| Formula | Symmetry | Functional | Result |
|---|---|---|---|
| Pd4SrAs2(211) surface | P42/mnm | r²SCAN | E_surf 0.96 J/m² |
| GeAsSe | Pnna | MPB, on r²SCAN+rVV10 with the gap of HSE06 | minimum pitch between two waveguides at 1550 nm 1190 nm |
| TiGeO3 | R-3 | r²SCAN+U+rVV10 | elastic shear modulus 29 GPa; elastic modulus 73 GPa |
| Hg2Ir2O7 | Fd-3m | r²SCAN | bulk elastic modulus 192 GPa |